{"compound": "step Si₂H₆* + F* → SiH₃SiH₂* + HF* on tetragonal MoSi₂(110) terminated by Mo/Si", "method": "harmonic transition-state theory on r2SCAN+rVV10//rev-vdW-DF2", "remark": "the same calculation in rev-vdW-DF2 missed its lab check on barriers; an adsorbate has partly split", "log10 k_fwd (s⁻¹ per site, unit coverages) at 200 °C": 2.2, "log10 k_fwd (s⁻¹ per site, unit coverages) at 300 °C": 4.1, "log10 k_fwd (s⁻¹ per site, unit coverages) at 400 °C": 5.4, "log10(k_rev/s⁻¹) at 300 °C, per site at unit coverages": 8.6}
{"compound": "dissociation of adsorbed Si₃H₈ into adsorbed SiH₃SiH₂ and SiH₃ on Si-terminated Mo₃Si(110) with 14.8 preadsorbed F atoms per nm²", "system": "1.35 nm² surface supercell", "method": "harmonic transition-state theory on RPBE//rev-vdW-DF2", "remark": "the surface itself rearranges; the layer rearranges into a lower form than its reference; it may split as it lands; the layer has a lower arrangement that the search missed; counts from the reactant's rearranged layer; the top may be too high, as its layer is in a higher form than the reactant's; may include a further rebuilding of the surface; the barrier may be too low, as DFT didn't follow the whole path; an earlier saddle may be higher; the reactant is unbound in this method, so this means little", "log₁₀ of the forward rate constant kf (s⁻¹) at 200 °C": -36.6, "log₁₀ of the forward rate constant kf (s⁻¹) at 300 °C": -28.4, "log₁₀ of the forward rate constant kf (s⁻¹) at 400 °C": -22.6}
{"compound": "surface dissociation step Hf(NH)F₃* + * → HfNF₃* + H* on Hf/N-terminated HfN(100)", "method": "harmonic transition-state theory on r2SCAN+rVV10//rev-vdW-DF2", "remark": "the same calculation in rev-vdW-DF2 missed its lab check on barriers; the barrier may be too low, as DFT didn't follow the whole path", "log₁₀ of the forward rate constant kf (s⁻¹) at 200 °C": -1.1, "log₁₀ of the forward rate constant kf (s⁻¹) at 300 °C": 1.5, "log₁₀ of the forward rate constant kf (s⁻¹) at 400 °C": 3.3, "log10(k_rev/s⁻¹) at 300 °C, per site at unit coverages": 0.5}
{"compound": "cyclo[C(O)CCHCHCHCH](ads) + O(ads) → cyclo[C(O)CCCHCHCH](ads) + OH(ads) on Ir(100)", "method": "harmonic transition-state theory on r2SCAN+rVV10//rev-vdW-DF2", "remark": "the same calculation in rev-vdW-DF2 missed its lab check on barriers; the barrier may be too low, as DFT didn't follow the whole path", "log10 k_fwd (s⁻¹ per site, unit coverages) at 200 °C": 3.0, "log10 k_fwd (s⁻¹ per site, unit coverages) at 300 °C": 4.7, "log10 k_fwd (s⁻¹ per site, unit coverages) at 400 °C": 5.9, "log10(k_rev/s⁻¹) at 300 °C, per site at unit coverages": 3.5}
{"compound": "the reaction N2H4* → NH2NH* + H* on Ru(0001) precovered with 5.9 Cl per nm²", "system": "1.02 nm² cell", "method": "harmonic transition-state theory on rev-vdW-DF2", "remark": "this method missed its lab check on clean surfaces' barriers", "log₁₀ of the forward rate constant kf (s⁻¹) at 200 °C": 3.1, "log₁₀ of the forward rate constant kf (s⁻¹) at 300 °C": 5.0, "log₁₀ of the forward rate constant kf (s⁻¹) at 400 °C": 6.3, "log10(k_rev/s⁻¹) at 300 °C, per site at unit coverages": 3.9}
{"compound": "splitting of surface-bound SiH₃N(CH₃)₂ into surface-bound SiH₂N(CH₃)₂ and H on the Co/Si-terminated (100) face of CoSi already carrying 3.4 CO adsorbates per square nanometer", "system": "1.17 nm² surface supercell", "method": "harmonic transition-state theory on r2SCAN+rVV10//rev-vdW-DF2", "remark": "the same calculation in rev-vdW-DF2 missed its lab check on clean surfaces' barriers; an adsorbed state may be short-lived; it may split as it lands; the slab's lower magnetic state isn't used; may be too fast, as any rise to the separated fragments isn't counted", "log₁₀ of the forward rate constant kf (s⁻¹) at 200 °C": 12.2, "log₁₀ of the forward rate constant kf (s⁻¹) at 300 °C": 12.4, "log₁₀ of the forward rate constant kf (s⁻¹) at 400 °C": 12.6}
{"compound": "reaction Me-amd* → CH3NC(CH3)NCH2* + H* on Al-terminated NiAl(100)", "system": "Me-amd: N,N'-dimethylacetamidinate", "method": "harmonic transition-state theory on optB88-vdW//rev-vdW-DF2", "remark": "the same calculation in rev-vdW-DF2 missed its lab check on barriers", "log₁₀ of the forward rate constant kf (s⁻¹) at 200 °C": 6.3, "log₁₀ of the forward rate constant kf (s⁻¹) at 300 °C": 7.4, "log₁₀ of the forward rate constant kf (s⁻¹) at 400 °C": 8.2, "log10(k_rev/s⁻¹) at 300 °C, per site at unit coverages": 4.1}
{"compound": "the reaction Rh(acac)(cod)* → Rh(acac)* + cod* on Rh(111) precovered with 5.1 H per nm²", "system": "1.57 nm² cell, acac: acetylacetonate, cod: 1,5-cyclooctadiene", "method": "harmonic transition-state theory on r2SCAN+rVV10//rev-vdW-DF2", "remark": "the same calculation in rev-vdW-DF2 missed its lab check on clean surfaces' barriers; only an estimate, as no saddle converged; the slab's lower magnetic state isn't used; may be too fast, as any rise to the separated fragments isn't counted", "log₁₀ of the forward rate constant kf (s⁻¹) at 200 °C": -7.9, "log₁₀ of the forward rate constant kf (s⁻¹) at 300 °C": -3.8, "log₁₀ of the forward rate constant kf (s⁻¹) at 400 °C": -0.9}